With r2SCAN+rVV10, we obtain for the band of the rock of GeH3 bonded to Si (mixed with the rock of GeH3 bonded to Ge; motion of the slab's own bonds; 2 modes per cell) at the reacting site after the step Ge2H6(g) → GeH3* + GeH3* (at the two atoms of one dimer (bare Si and bare Ge)) on otherwise H-passivated Si(001)-(2×1) surface (supercell cross-section 2.4 nm²) (remark: the product may have lower forms) a share of the named motion in the band of 62 %.
With rev-vdW-DF2, we obtain for layer of F adatoms on the (100) surface of Ir (cell cross-section 1.19 nm^2) a mean formation energy per adsorbate (0.8 per nm², against F2(g)) of -2.71 eV, a mean formation energy per adsorbate (2.5 per nm², against F2(g)) of -2.75 eV, a mean formation energy per adsorbate (5.0 per nm², against F2(g)) of -2.73 eV, a mean formation energy per adsorbate (7.6 per nm², against F2(g)) of -2.67 eV, a mean formation energy per adsorbate (10.1 per nm², against F2(g)) of -2.58 eV and a mean formation energy per adsorbate (13.4 per nm², against F2(g)) of -2.50 eV.
Calculations on an Ag-for-In substitution (Ag(In)) in cubic indium oxide (charge -1, spin 1/2, on the In site with 6 O at a mean 2.19 Å, about C2 symmetry, nucleus: Ag with 6 O at 2.12 to 2.52 Å, part of the defect and with the most spin) with r2SCAN on HSE06 geometries yield a net spin on the atom (in its Voronoi cell) of 0.465 electrons.
With TASK on r2SCAN geometries, we obtain for Zn-doped InAlP2 (P-4m2, 3.12% of Al sites substituted, 3.4×10²⁰ cm⁻³) (long-range-ordered alloy, regularly spaced neutral dopants, constrained to the pristine r2SCAN cell, no SO coupling) (remark: the same calculation in HSE06 missed its lab check) an optical effective mass along c (undoped host with as many holes in rigid bands) of 0.680 m_e and an optical effective mass perpendicular to c (undoped host with as many holes in rigid bands) of 0.540 m_e.
Calculations on a Zn atom (bonded to 4 O; to 5 O without the defect; 2.21 Å from the defect) at an O vacancy (charge +2; the missing O was bonded to 1 In and 3 Zn; nearest metals Zn at 1.6 Å, Zn at 2.2 Å, Zn at 2.2 Å, In at 3.2 Å and In at 3.3 Å) in amorphous InZnO_x (In/Zn = 1/2) with r2SCAN (remark: not checked against measurements; a learned potential made the glass; includes a lasting rearrangement of the glass; without the cell's charged background, about 0.2 eV higher per unit of positive charge; with the core hole its sign may differ) yield an initial-state Zn 1s binding-energy shift (relative to its element's mean in the defect-free film) of 0.08 eV and an initial-state Zn 1s binding-energy shift (relative to the same atom without the defect) of -0.08 eV.
With rev-vdW-DF2, we obtain for the WOF3–F bond-breaking step WOF4* → WOF3* + F* on Si-terminated t-WSi2(112) with 3.2 N(CH3)2 nm⁻² preadsorbed (cell cross-section 1.24 nm^2) (remark: DFT didn't follow the whole path) a W-F distance in the transition state (breaking bond) of 2.49 Å, a magnitude of the transition state's imaginary frequency (rigid slab) of 68 cm-1, a net Bader charge on the adsorbate in the transition state of -1.60 e and a zero-point correction to the forward barrier of 0.00 eV.
With binary-encounter-Bethe (BEB) theory on G0W0 levels//ωB97X-D3(BJ), we obtain for gaseous CrF4 (name: chromium tetrafluoride) (remark: not checked against measurements) an electron-impact ionization rate coefficient (Maxwellian electrons, kT = 2 eV) of 1.9e-17 m³/s, an electron-impact ionization rate coefficient (Maxwellian electrons, kT = 3 eV) of 3.3e-16 m³/s, an electron-impact ionization rate coefficient (Maxwellian electrons, kT = 5 eV) of 3.9e-15 m³/s and an electron-impact ionization rate coefficient (Maxwellian electrons, kT = 10 eV) of 3.1e-14 m³/s.
Calculations on an O atom (bonded to 2 Ga and 2 Zn; to 1 In and 2 Ga without the defect; 2.35 Å from the defect) at interstitial H (charge -1; as H on metal; nearest metals In at 1.8 Å, Ga at 1.9 Å, Ga at 2.7 Å, Ga at 3.2 Å and In at 3.2 Å) in amorphous In-Ga-Zn oxide (In:Ga:Zn = 2:1:1) with HSE06 on r2SCAN geometries (remark: such values missed their lab check; a learned potential made the glass; the structure isn't a minimum in HSE06; usually not the lowest form at this charge; includes a lasting rearrangement of the glass) yield a quadrupole coupling C_Q of ¹⁷O of -2.19 MHz.
Calculations on the dissociation of adsorbed BCl into adsorbed B and Cl on Rh(100) with optB88-vdW//rev-vdW-DF2 (remark: not checked against measurements) yield a reaction energy (each species adsorbed separately) of -0.63 eV.
With RPBE on r2SCAN geometries, we obtain for a Bi-for-Ta substitution (Bi(Ta)) in hexagonal tantalum nitride [P-6m2] (remark: not checked against measurements) a solution energy (against bulk Bi and bulk Ta) of 6.83 eV.
Calculations on surface SiH3N(CH3)2 splitting into N(CH3)2 and SiH3, all adsorbed, on Ni/Si-terminated NiSi(111) precovered with 1.9 acac per nm² (1.54 nm² cell, acac: acetylacetonate) with harmonic transition-state theory on RPBE//rev-vdW-DF2 (remark: no saddle, and the path may rise further; may be too fast, as any rise to the separated fragments isn't counted) yield a log10 of the reaction probability per collision from the gas (300 °C, if the layer doesn't block it) of -16.2.
With r2SCAN+rVV10, we obtain for the band of the antisymmetric N-C stretch of CH3 bonded to N (mixed with the rock of CH3 bonded to N; the higher in wavenumber of 2 such; 2 modes per cell) at the reacting site after the step Hf(NMe2)4 → Hf(NMe2)3* + NMe2* on Ru(0001) covered by a quarter monolayer of hcp-hollow O in a (2×2) structure (supercell cross-section 1.0 nm²) (remark: such values missed their lab check in r2SCAN+rVV10; the product may have lower forms) a harmonic wavenumber (intensity-weighted mean) of 1156 cm-1.
Calculations on a single Ag adatom on monolayer WSe2 under 1.5% of biaxial tension with PBEsol (remark: the same calculation in r2SCAN+rVV10 missed its lab check on metal adatoms) yield an adsorption energy from the free atom (negative if bound) of -0.706 eV.
Calculations on Mg/Ge co-doped zinc-blende GaN (4.17% Mg and 4.17% Ge, as fractions of cation sites) (σ = 0, single SQS configuration, Ga44Mg2Ge2N48) with LDA (remark: not checked against measurements) yield a lattice constant a of 4.463 Å.
Calculations on an O atom (bonded to 2 In and 1 Ga; 2.61 Å from the defect) at an O vacancy (charge +2; the missing O was bonded to 2 In and 2 Ga; nearest metals Ga at 2.3 Å, In at 2.3 Å, Ga at 2.4 Å, In at 2.6 Å and Ga at 3.4 Å) in amorphous In-Ga oxide (In:Ga = 3:1) with LAK on r2SCAN geometries (remark: such values missed their lab check; a learned potential made the glass; includes a lasting rearrangement of the glass) yield a quadrupole coupling C_Q of ¹⁷O of 5.79 MHz.
Calculations on the La–Al complex (La(Hf)–Al(Zr)) in ordered Hf0.5Zr0.5O2 [Pc] (-2 charge state, polar o-phase, Hf and Zr ordered on alternate (001) planes) with r2SCAN (remark: such values missed their lab check) yield an initial-state O 1s binding-energy shift from the perfect crystal (one atom 4.2 Å from the defect's centre) of -0.55 eV.
With r2SCAN on HSE06 geometries, we obtain for the Sc–Al complex (Sc(Si)–Al(Si)) in 4H-silicon carbide (4H polytype, charge -1, spin 1/2, on the hexagonal site of Si and the quasi-cubic site of Si, about Cs symmetry, nucleus: C with 2 Si at 1.83 Å, 1 Al at 1.99 Å and 1 Sc at 2.14 Å, with the most spin) a net spin on the atom (in its Voronoi cell) of 0.574 electrons.
With LAK with a full core hole on r2SCAN geometries, we obtain for an O atom (neighbours Ga at 1.85 Å (which has 4 O), Ga at 1.88 Å (5 O), In at 2.21 Å (5 O); 3.9 Å from the defect) at an O vacancy (charge +2; the missing O was bonded to 2 In and 1 Ga; nearest metals In at 2.1 Å, In at 2.7 Å, Ga at 3.0 Å, Ga at 3.0 Å and Ga at 3.2 Å) in amorphous InGaO_x (In/Ga = 1/1) (1 eV line broadening, absolute energy scale set by the measured peak of ZnO) (remark: not checked against measurements; a learned potential made the glass; includes a lasting rearrangement of the glass) a peak cross-section of the O K-edge absorption (1st of 2 peaks) of 1.04 Mb and a peak cross-section of the O K-edge absorption (2nd of 2 peaks) of 0.88 Mb.
With PBE0-D3(BJ)//ωB97X-D3(BJ), we obtain for the gas-phase ion-pair formation e⁻ + Te(NH2)(OtBu) → Te(OtBu)⁺ + NH2⁻ + e⁻ (remark: not checked against measurements) a thermochemical threshold energy at 0 K of 9.69 eV.
Calculations on the reaction Si-O + CH3OH → Si-OCH3 + H-O of one molecule with one Si-O bond in borophosphosilicate glass with three B and two P to 14 Si (modelled as Si28B6P4O75) (at one 1.64 Å bond picked for a low product, with the attacked Si bonded to 4 O, and the leaving O to 1 P and 1 Si at an angle of 137° to the bond) with rev-vdW-DF2 on r2SCAN+rVV10 geometries (remark: barely checked against measurements; the glass is a bond-switching model; probably about 0.2 eV too low, to judge by coupled cluster on molecules) yield a transition-state energy (relative to the free gas and the empty glass) of 0.76 eV and an activation barrier (from the molecule's lowest state beside the bond) of 1.30 eV.
With PBEsol, we obtain for Y impurity at the bcc Mo Σ7 (321)[-111] symmetric tilt GB (A = 0.93 nm² per solute) (remark: only its sign in r2SCAN was checked against measurements) a Rice-Wang change in the work of separation per solute atom (negative if embrittling) (solute at its most stable site on either fracture surface) of -1.31 eV.
With r2SCAN on r2SCAN+rVV10 geometries, we obtain for a C atom (in C9H24HfN3; bonded to 3 H and C; one of 3 alike) of the adsorbed product of the step O-H* + Hf(NEtMe)4 → O-Hf(NEtMe)3* + HNEtMe on chlorinated α-phase Al2O3(0001) bearing 5.1 terminal chlorine (Cl) and 5.1 bridging OH groups per nm² (adsorbed at a surface density of 0.73 × 10¹⁴ per cm²) (remark: the product may have lower forms) a Bader charge of C (ground state) of 0.13 e, a Bader charge of C (with the core hole, counting its charge) of -1.09 e, an adsorbate's gain of Bader electrons with the core hole (which overstates the charge transfer) of 0.12 and a range of the initial-state C 1s shifts over the like atoms (highest less lowest) of 0.09 eV.
Calculations on an Al atom (bonded to 4 O at 1.73 to 1.85 Å; 2.5 Å from the defect's centre; 5.1 Å into the amorphous Al2O3 from the interface) at an O vacancy with added F (charge +1; 5.1 Å into the amorphous Al2O3 from the interface) in a stack of a-Al2O3 on a-In3GaZn2O8 with HSE06 ΔSCF (remark: atoms' shifts narrowly missed their lab check; one small model of the interface; the frozen core made Al's shifts 12% off in test molecules) yield a core-level Al 2p binding-energy shift (relative to the mean line inside the amorphous Al2O3 without the defect) of 0.49 eV.
With HSE06 on r2SCAN geometries, we obtain for an O atom (bonded to 3 Ga; 2.74 Å from the defect) at an O vacancy with two H 2.7 and 4.2 Å away (charge +2; as one H on metal and a hydroxyl; the missing O was bonded to 3 Ga; the metals nearest to the vacant site are Ga at 2.0 Å, Ga at 2.1 Å, Ga at 2.4 Å, Ga at 2.8 Å and Ga at 3.4 Å) in amorphous GaZnO_x (Ga/Zn = 5/1) (remark: such values missed their lab check; a learned potential made the glass) a quadrupole coupling C_Q of ¹⁷O of 5.68 MHz.
Calculations on a surface Cu atom (bonded to 9 Cu, and to N of the adsorbate; 0.3 Å above the adsorbate-free surface's top heavy atom; one of 2 alike) beside intact adsorbed Zr(NEtMe)4 on bare Cu(111) (coverage 0.67 per nm²) with r2SCAN+rVV10 yield a shortest bond length Cu-Cu of 2.54 Å, a longest bond length Cu-Cu of 2.69 Å and a bond length Cu-N (to the adsorbate) of 2.25 Å.
With rev-vdW-DF2, we obtain for an ordered monolayer of the sulfonic acid C4H10O3S (R-SO3H → RSO3* + H*, R = butyl, H* on a surface anion) on uncoated rutile-phase SnO2(110) (packing density 3.11 molecules/nm², 2 per supercell) (remark: sensitive to the slab's thickness) a number of gauche bonds in the tails of 0 per cell, a mean number of bonds to the surface of 1.5 per molecule and a mean bond length from the molecule's O to the surface's Sn of 2.17 Å.
With r2SCAN+rVV10//rev-vdW-DF2, we obtain for CoCl on Si-terminated CoSi2(111) with a preadsorbed N(CH3)2 density of 3.6 × 10¹⁴ cm⁻² (cell cross-section 1.12 nm^2) (remark: the same calculation in rev-vdW-DF2 missed its lab check on clean surfaces) a formation energy (against Co(s), HCl(g) and H2(g)) of -1.54 eV and a change in adsorption energy from the clean surface (positive if weaker) of -0.49 eV.
With r2SCAN, we obtain for hexagonal zinc oxide [P6_3mc] (wurtzite, uniaxial tension along [2-1-13], all other stress components relaxed) (remark: on a k-mesh that may miss the band edges) a computed band gap (at 12.5% tensile strain) of 0.97 eV, a computed band gap (at 15% tensile strain) of 0.91 eV, a computed band gap (at 17.5% tensile strain) of 0.86 eV, a computed band gap (at 19% tensile strain) of 0.85 eV, a computed band gap (at 19.6% tensile strain) of 0.85 eV and a computed band gap (at 20% tensile strain) of 0.85 eV.
Calculations on bond scission in SiCl4* yielding SiCl3* + Cl* on Si-terminated NiSi2(111) after adsorption of an additional 13.0 Si atoms nm⁻² (cell cross-section 1.15 nm^2) with RPBE//rev-vdW-DF2 (remark: the saddle is mainly another motion than the bond's breaking) yield an energy of the transition state relative to the gas-phase reactant of 1.09 eV and an energy of the transition state less that on the clean surface, both relative to the gas of -0.19 eV.
With HSE06 (relaxed in HSE06), we obtain for a-InGaZnO4 containing one V_O (site mean) (remark: a learned potential made the glass; not checked against measurements; the RPA puts such levels lower in energy; some of its traps are shallow in r2SCAN, and may ionise in a larger cell) a transition level below conduction band (+2/0) of -0.12 eV.
Calculations on a shorted FeCAP made of (001)-oriented Pca21 ZrO2 and Ir(111) electrodes (8 cation layers thick, fcc Ir strained to match the film, abrupt interfaces, single domain, polarization referenced to cubic fluorite) with r2SCAN+rVV10 (remark: not checked against measurements; the electrode is strained by up to 6.2%) yield an out-of-plane electric field in the film (negative if it opposes the polarization) of -0.2 MV/cm.
With PBEsol, we obtain for diffusion of the substitutional Cl–Ru-vacancy pair along the Σ3 (111)[1-10] STGB of CsCl-type RuAl (remark: not checked against measurements; may depend on the cell's width) a migration barrier (along [1-10]) of 2.89 eV, a migration barrier (along [11-2]) of 2.89 eV, a migration barrier in the easiest direction minus the bulk's of 0.53 eV and a migration barrier in the easiest direction minus the bulk's, plus the segregation energy of -2.64 eV.